Calculated properties

Task: estimate the r²SCAN+rVV10 result for the H interstitial near the amorphous Al₂O₃/monolayer MoS₂ interface (0.4 Å into monolayer MoS₂ from interface 2, bonded to 1 O in charge state +1 and to 1 Al in charge state -1) (remark: one site in one model; a metastable level in HSE06; not converged with the cell's size; its depth differs with its charge; the same calculation in HSE06 missed its lab check).
Answer: (0/-1) charge transition level above the VBM of monolayer MoS₂ 0.07 eV